First-principles data

α-PbO2-type TiO2 supercell of 8 formula units with 2 Ti replaced by Ga and another 2 by Sb, lowest-energy configuration found, zero stress; r2SCAN+rVV10 (remark: this method missed its lab check; these methods wrongly put other TiO2 phases below rutile; the α-PbO2-type cell's phonons weren't tested); energy with the rutile phase taken as zero 32.2 meV per formula unit
gaseous InBr2, name: indium dibromide; ωB97X-D3(BJ); central atom–ligand distance d(In–Br) 2.473 Å; bond angle ∠(Br–In–Br) 119 deg
hydroxylated anatase TiO2 (001) facet with 4.7 singly coordinated OH groups per nm², Si atom (bonded to N and 3 C) of intact adsorbed SiMe3(NMe2), coverage 0.78 × 10¹⁴ cm⁻²; r2SCAN+rVV10 (remark: the real surface's full reconstruction is left out; at best metastable, as a reacted form is lower); d(Si–N) 1.82 Å; smallest bond length d(Si–C) 1.86 Å; longest Si–C bond length 1.87 Å; height z (z = 0 at the top heavy atom of the adsorbate-free surface) 2.0 Å
otherwise H-covered Si(001)-(2×1) with SB steps (nonrebonded), reaction AsH2* + H* → AsH* + H2(g) (elimination from an adsorbed fragment; the group's H leaves with the other site's H, and its As atom bonds to that site) at two neighbouring atoms of a step's edge (Si-AsH2 and Si-H), 4.73 nm² supercell; r2SCAN+rVV10; ZPE(TS) − ZPE(initial state of the path) -0.10 eV; zero-point vibrational energy (ZPVE) correction to the reaction energy for forming the separated products -0.13 eV
ferroelectric lithium metaniobate, tungsten-on-niobium substitution; r²SCAN (remark: the spin is unsure); unpaired electron number in the q = +1 state 0.0; unpaired electron number in the q = 0 state 1; unpaired electron number in the q = -1 state 2; local magnetic moment on the W atom in charge state 0, within its PAW sphere 0.37 μ_B
a free-standing (101) film of 5 cation layers cut from tetragonal (P42/nmc) HfO2, indexed on a 3.6 × 3.6 × 5.2 Å cell, with 1 H2O taken up on each face per 45 Å² cell; r2SCAN+rVV10 (remark: not checked against measurements); formation energy relative to monoclinic P21/c bulk and gas-phase H2O at 0 K 374.1 meV per cation; E_rel of the parent crystal (reference: bulk monoclinic P21/c) 127.8 meV per cation
transformation of SiF2(OSiH3)2 plus H2O into SiH3(OH) plus SiF2(OH)(OSiH3) under aqueous conditions, undissociated solutes at 1 mol L⁻¹ in pure water, no explicit solvent molecules; DLPNO-CCSD(T)/CBS//B3LYP-D4 plus ωB97M-V/SMD solvation (remark: checked against only a few measurements); reaction Gibbs energy Δ_rG at 25 °C 9.1 kJ/mol
SiOCH, modeled as methylated amorphous SiO2 with 2.8 Si-CH3 and 1.4 OH per nm², tris(acetylacetonato)ruthenium adsorbed on a full inhibitor layer of bis(dimethylamino)dimethylsilane (bound by SiMe2(NMe2)2 + H* → SiC4H12N* + C2H7N; 0.7 per nm²), surface cell area 1.45 nm²; transition-state theory on HSE06-D3(BJ)//r2SCAN+rVV10 (remark: not checked against measurements; crowded by its periodic images; one patch of a glass that a learned potential made; the slab may have a lower form; with estimated vibrations); E_a(molecular desorption, 250 °C) in the Arrhenius rate law 1.05 eV; log10[k_des,mol (s⁻¹)] at 150 °C 6.7; log10[k_des,mol (s⁻¹)] at 250 °C 9.1; log10[k_des,mol (s⁻¹)] at 350 °C 10.7
gaseous LaCp2(NiPr2); PBE0-D3(BJ); permanent electric dipole moment 1.27 D; highest occupied molecular orbital (HOMO) energy -5.39 eV; theoretical HOMO/LUMO gap, ΔE_H-L 4.57 eV; ZPE 943.5 kJ/mol; S° at T = 298 K 616 J/(mol K); harmonic frequency of the mode with the highest IR intensity 782 cm-1
adsorbate-free Cu2O(111), ordered monolayer of the amine C18H39N (R-NH2 → RNH2*, R = octadecyl), coverage 4.84 molecules nm⁻², 3 per surface cell; BEEF-vdW on rev-vdW-DF2 geometries (remark: this kind of calculation missed its lab check; such changes were mostly too negative; a non-stoichiometric surface may be more stable; not every molecule is bonded to the surface; includes a rearrangement of the surface); change in work function after coating, taken as the vacuum-level step with band bending neglected -2.50 eV
SiO2 on Si(001) under 1.5% biaxial tension, O atom (bonded to 2 Si at 1.63 to 1.68 Å with an angle of 121°; 3.3 Å from the defect's centre; 0.5 Å into the Si from the interface) at a Si dangling bond (backed by three Si, a model of the Pb1 centre) (charge 0; spin moment 1 μB; 1.1 Å into the Si from the interface) in a stack; HSE (remark: one small model of the interface); oxygen partial atomic charge (IAO scheme, ground state) -0.89 e
amorphous Al2O3 with 7.2×10¹⁴ OH/cm², reaction [C4H12NSi]* + Mo(CO)6 → [C4H12NSi]Mo(CO)5* + CO at a full inhibitor layer of bis(dimethylamino)dimethylsilane (bound by SiMe2(NMe2)2 + H* → SiC4H12N* + C2H7N; 1.8 per nm²), surface cell area 1.11 nm²; rev-vdW-DF2//r2SCAN+rVV10 (remark: not checked against measurements; one patch of a glass that a learned potential made; the slab has a lower form); ΔE, separated reactants → adsorbed products 0.50 eV; reaction energy between isolated reactants and isolated products 0.67 eV
Si0.5Ge0.5(100)-(2×1), one H on each dimer atom, with 0.8 H nm⁻² subsequently substituted by Br, removal of one surface atom as SiBr(g), 1.23 nm² supercell; r2SCAN+rVV10 (remark: not checked against measurements; an upper bound; one random arrangement of the alloy); removal energy of the most easily removed site found, with surface species providing any ligands 6.22 eV
gaseous CrOBr2⁻, quartet, anion of: dibromooxochromium; ωB97X-D3(BJ); zero point energy (ZPE) 0.118 eV
Cl-loss channel forming HfCl2(OCH2CF3)⁻ in DEA to gaseous HfCl3(OCH2CF3); ωB97M-V//ωB97X-D3(BJ) (remark: not checked against measurements); E_th (thermochemical, 0 K) 4.07 eV
Y3Al5O12 garnet, boron-on-yttrium substitution; HSE; ZPL position for electron capture by a center of charge +1 5.24 eV; E_rel (e⁻ capture at q = +1) 1.45 eV; mean phonon energy E_ph for capture of an electron by the +1 charge state 67 meV; lower-bound estimate of the Huang–Rhys parameter S for electron trapping in charge state +1 21.6; classical ΔE_b for nonradiative electron capture at charge +1 2.49 eV; peak emission energy E_em for electron capture at charge +1 (if radiative) 3.80 eV
a-InGaZnO (In:Ga:Zn = 2:3:1), O atom (bonded to 1 In and 2 Ga at 1.79 to 2.11 Å), melt-quench model no. 2, without defects; r²SCAN (remark: such values missed their lab check; a learned potential made the glass; the sign means little, as η is near 1); ¹⁷O QCC (C_Q) -4.63 MHz; asymmetry parameter η of the electric field gradient tensor 0.92
hydrogen-terminated 4H-SiC(0001) surface with one H bonded to each topmost Si, reaction RuO4 → RuO3(H)* + O(H)* (in which its Ru-O bond parts, with what it took from the surface in brackets), surface cell area 0.98 nm²; HSE06-D3(BJ)//r2SCAN+rVV10 (remark: not checked against measurements; a structure isn't fully relaxed; on the hexagonally stacked one of this polytype's two terraces); ΔE, separated reactants → adsorbed products -6.20 eV
ZrGa2-type Al2Ti, cell chosen so that a < b; r²SCAN (remark: not checked against measurements); Sharvin conductance per unit area through the (111) plane 0.418 ×10¹⁵ S/m²; mean ballistic G/A, averaged over all planes 0.400 ×10¹⁵ S/m²
Rh_2/ZrN(100) (clean surface), unreacted on the surface; GGA-PBEsol (remark: the same calculation in r2SCAN+rVV10 missed its lab check); energy of the heaped or upright form less the flat-lying form 2.49 eV
gas-phase ion-pair formation e⁻ + AlMeBr2 → AlMeBr⁺ + Br⁻ + e⁻; B2GP-PLYP-D3(BJ)//ωB97X-D3(BJ) (remark: not checked against measurements); E_th (thermochemical, 0 K) 7.91 eV
underdense amorphous InGaZnO4 of density 4.75 g/cm³, O atom (bonded to 1 In and 2 Zn; 3.27 Å from the defect) at an O vacancy holding one H (charge +1; as H on metal; the missing O was bonded to 2 In and 1 Ga; nearest metals Ga at 1.9 Å, In at 2.4 Å, In at 2.9 Å, Zn at 3.3 Å and Zn at 4.0 Å); r²SCAN (remark: not checked against measurements; a learned potential made the glass; without the cell's charged background, about 0.2 eV higher per unit of positive charge; with the core hole its sign may differ); initial-state chemical shift of the O 1s binding energy from its mean in the defect-free film 0.32 eV; initial-state ΔBE(O 1s) vs. the same atom without the defect 0.16 eV
CH2OH_ads → CHOH_ads + H_ads on silicon-terminated CoSi2(111); optB88-vdW//rev-vdW-DF2 (remark: the same calculation in rev-vdW-DF2 missed its lab check); reaction barrier measured from the adsorbed reactant 0.55 eV
SiClF on (110)-oriented tetragonal MoSi2 with a mixed Mo/Si terminating layer; r2SCAN+rVV10//rev-vdW-DF2 (remark: the same calculation in rev-vdW-DF2 missed its lab check); ΔE_f [HF(g)/SiH4(g)/HCl(g)/H2(g) reference] -2.92 eV
reaction TaF3(NH2)(g) → TaF2(NH2)(g) + F(g); ωB97M-V//ωB97X-D3(BJ) (remark: not checked against measurements); D_0 5.73 eV
free-standing 2H-WS2 monolayer with N at the S site; HSE (remark: such sites, shapes and spins missed their lab check); M_tot (spin only, q = -1) 0.0 μ_B; shortest N–W bond length, charge state -1 2.01 Å; Bader partial charge on the N atom, cell charge -1 -1.31 e
aqueous conversion of [Ni(C2O4)(OH)(H2O)3]⁻ (octahedral, triplet, ligand bound by 2 carboxyl O) to [Ni(C2O4)(OH)(H2O)2]⁻ (square pyramidal, triplet, ligand bound by 2 carboxyl O), balanced by liquid water; ligand, in any protonation state: oxalate; LC-ωPBE-D3(BJ)/SMD//B3LYP-D4 with no outer waters (remark: not checked against measurements); change in standard Gibbs free energy at 25 °C 7.3 kJ/mol
CH3NCH2(ads) → CH3NCH(ads) + H(ads) on NiSi(010) (Ni/Si termination, b < a < c); harmonic transition-state theory on r2SCAN+rVV10//rev-vdW-DF2 (remark: the same calculation in rev-vdW-DF2 missed its lab check on barriers); decadic logarithm of the forward rate coefficient in s⁻¹ at 200 °C 3.7; decadic logarithm of the forward rate coefficient in s⁻¹ at 300 °C 5.5; decadic logarithm of the forward rate coefficient in s⁻¹ at 400 °C 6.7; log10 k_b (s⁻¹ per site, unit coverages) at 300 °C 5.8; log10 of the reactive sticking coefficient at 300 °C 0.0
layer of adsorbed acetylacetonate ligands on the Al/Sc-terminated Al3Sc(111) surface, 2.03 nm² cell, acac: acetylacetonate; rev-vdW-DF2 (remark: not checked against measurements; the surface itself rearranges; at best metastable in rev-vdW-DF2; may be far too high, as forms that rebuild the surface were set aside); mean energy of formation per adspecies at a surface density of 4.4 nm⁻², relative to CH4(g), H2O(g) and H2(g) 4.23 eV
polar orthorhombic (Pca21) HfO2 with W on 12.5% of the cation sites and compensating vacancies on 6.25% of the cation sites, stress-free, one quasi-random Hf26W4O64 cell, uniform polarization reversal through the tetragonal structure; r2SCAN+rVV10 (remark: the tetragonal structure is distorted); volume per cation site (TS) 33.60 Å³; theoretical band gap (at the transition state) 1.83 eV
gaseous AsMe2(NEt2); PBE0-D3(BJ); permanent electric dipole moment 0.97 D; highest occupied molecular orbital (HOMO) energy -6.05 eV; theoretical HOMO/LUMO gap, ΔE_H-L 5.85 eV; ZPE 559.4 kJ/mol; S° at T = 298 K 453 J/(mol K); harmonic frequency of the mode with the highest IR intensity 3121 cm-1
an adatom of Pd on free-standing monolayer PdSe2 (pentagonal); rev-vdW-DF2 (remark: not checked against measurements); binding energy of the free neutral atom to the sheet (positive if bound) 2.65 eV